First-principles data

HF-mediated oxidation of the Ge-H linkage of cluster Ge(SiH3)3-H (SiGe model) by peracetic acid in H2O, 3 extra explicit H2O, preassociated etchant at 1 mol/L, concerted oxidation
functional: ωB97M-V/SMD//B3LYP-D4
remark: this method missed its lab check; B3LYP-D4 and ωB97M-V disagree, so the saddle may be misplaced; probably too high, as this functional overestimates saddles with a long O-O bond; ωB97M-V's barriers for Ge and SiGe are far above those from measured etch rates
free energy of activation ΔG_act (25 °C, max. rise from reactants or any prior minimum): 127.3 kJ mol⁻¹
log10 of the per-bond transition state theory rate in s⁻¹ at 25 °C with 1 M preformed etchant complex: -9.5

Si-H oxidation in SiH(GeH3)(OH)-H (SiGe model cluster) by CH3COOOH(aq), 3 additional explicit water molecules, 1 M etchant, single-step oxidation, alternative to the lowest pathway found
functional: ωB97M-V/C-PCM//B3LYP-D4
remark: this method missed its lab check; probably too high, as this functional overestimates saddles with a long O-O bond
free energy of activation ΔG_act (25 °C, max. rise from reactants or any prior minimum): 135.9 kJ mol⁻¹

the aqueous cleavage of the Si-O bond of Si(OH)2F-OSi(OH)3 (a cluster model of SiO2) by HF2⁻, 2 further explicit waters, etchant at 1 mol/L, associative path
functional: ωB97M-V/SMD//B3LYP-D4
remark: this method missed its lab check
free energy of activation ΔG_act (25 °C, max. rise from reactants or any prior minimum): 38.4 kJ mol⁻¹
log₁₀(k_TST/s⁻¹) per bond (25 °C, [etchant] = 1 M): 6.1
per-bond log_10(k_TST/L mol⁻¹ s⁻¹) at 25 °C in the dilute limit: 8.3

Si-Ge bond oxidation in an aqueous medium with H2O2 as the oxidizing agent (SiGe represented by a SiH2(GeH3)-GeH3 cluster), 2 additional explicit water molecules, 1 M etchant, single-step oxidation, alternative to the lowest pathway found
functional: r2SCAN-D4/SMD//B3LYP-D4
remark: this method missed its lab check; ωB97M-V's barriers for Ge and SiGe are far above those from measured etch rates
free energy of activation ΔG_act (25 °C, max. rise from reactants or any prior minimum): 91.8 kJ mol⁻¹

aqueous oxidation of the Ge-H bond of GeH2(GeH3)-H (a cluster model of germanium) by peracetic acid with HF, 3 extra explicit H2O, preassociated etchant at 1 mol/L, concerted oxidation
functional: r2SCAN-D4/SMD//B3LYP-D4
remark: this method missed its lab check; B3LYP-D4 and ωB97M-V disagree, so the saddle may be misplaced; ωB97M-V's barriers for Ge and SiGe are far above those from measured etch rates
free energy of activation ΔG_act (25 °C, max. rise from reactants or any prior minimum): 69.5 kJ mol⁻¹
log10 of the per-bond transition state theory rate in s⁻¹ at 25 °C with 1 M preformed etchant complex: 0.6

Si-O scission of Si(C6H5)(OH)2-OSiH3 by H2O aided by H3PO4 in water, modelling a low-k film or a silane-derived monolayer, with 3 extra explicit water molecules and 1 M etchant, via an associative route
functional: PBE0-D3(BJ)/SMD//B3LYP-D4
remark: this method missed its lab check
free energy of activation ΔG_act (25 °C, max. rise from reactants or any prior minimum): 79.1 kJ mol⁻¹
log₁₀(k_TST/s⁻¹) per bond (25 °C, [etchant] = 1 M): -1.1

H3PO4-induced splitting of AlF2(H2O)-OAl(OH)2(H2O) (Al2O3 model cluster) at its Al–O bond under aqueous conditions, 3 additional explicit H₂O, etchant at 1 mol L⁻¹, path starting with binding of the new group at the metal center
functional: ωB97M-V/C-PCM//B3LYP-D4
remark: this method missed its lab check; the metal has fewer neighbors than in many solids, so may react far more easily than its film; the metal may hold too few waters; ωB97M-V's barriers on metals are below measured ones; forms with a further bridge, which can be much lower, were left out
free energy of activation ΔG_act (25 °C, max. rise from reactants or any prior minimum): 37.6 kJ mol⁻¹
log₁₀(k_TST/s⁻¹) per bond (25 °C, [etchant] = 1 M): 6.2

reaction of aqueous OH⁻ with SiH2(NH2)-H (H-rich nitride or polysilazane cluster) that breaks the Si-H bond, with 3 extra explicit water molecules and 1 M etchant, via an associative route
functional: r2SCAN-D4/SMD//B3LYP-D4
remark: this method missed its lab check
free energy of activation ΔG_act (25 °C, max. rise from reactants or any prior minimum): 40.7 kJ mol⁻¹
log₁₀(k_TST/s⁻¹) per bond (25 °C, [etchant] = 1 M): 5.7

wet-etch step in which aqueous OH⁻ and N(CH3)4⁺ together break the Si-N bond of the SiCN model Si(CH3)3-NHSiH3, with 3 extra water molecules treated explicitly, 1 mol L⁻¹ preassembled etchant, via an associative pathway
functional: ωB97M-V/C-PCM//B3LYP-D4
remark: this method missed its lab check; ωB97M-V's Si-N barriers are far below those from measured etch rates
free energy of activation ΔG_act (25 °C, max. rise from reactants or any prior minimum): 87.7 kJ mol⁻¹
log10 of the per-bond transition state theory rate in s⁻¹ at 25 °C with 1 M preformed etchant complex: -2.6

hydrated HF and H3O⁺ cleaving the Ge-Ge bond of GeH(OH)2-GeH3, a cluster model of Ge, with 3 extra water molecules treated explicitly, 1 mol L⁻¹ preassembled etchant, via an associative pathway
functional: ωB97M-V/C-PCM//B3LYP-D4
remark: this method missed its lab check; ωB97M-V's barriers for Ge and SiGe are far above those from measured etch rates
maximum Gibbs energy rise from the reactants or any on- or off-path minimum to a later transition state at 25 °C: 181.1 kJ mol⁻¹
log10 of the per-bond transition state theory rate in s⁻¹ at 25 °C with 1 M preformed etchant complex: -18.9

aqueous cleavage of the Si-O bond of Si(OH)2-O in the ring Si(OH)2O(SiH2O) (a cluster model of strained SiO2) by HF with H3PO4, with 3 extra water molecules treated explicitly, 1 mol L⁻¹ preassembled etchant, via an associative pathway
functional: ωB97M-V/C-PCM//B3LYP-D4
remark: this method missed its lab check
free energy of activation ΔG_act (25 °C, max. rise from reactants or any prior minimum): 22.9 kJ mol⁻¹
log10 of the per-bond transition state theory rate in s⁻¹ at 25 °C with 1 M preformed etchant complex: 8.8

the aqueous oxidation of the Ge-Ge bond of Ge(OH)2-Ge on an edge of a ten-atom cage cut from germanium and capped with H, as on a (100) face (a cluster model of germanium) by H2O2, 3 further explicit waters, etchant at 1 mol/L, one-step oxidation
functional: ωB97M-V/SMD//B3LYP-D4
remark: this method missed its lab check; ωB97M-V's barriers for Ge and SiGe are far above those from measured etch rates
free energy of activation ΔG_act (25 °C, max. rise from reactants or any prior minimum): 131.0 kJ mol⁻¹
log₁₀(k_TST/s⁻¹) per bond (25 °C, [etchant] = 1 M): -10.2
per-bond log_10(k_TST/L mol⁻¹ s⁻¹) at 25 °C in the dilute limit: -10.2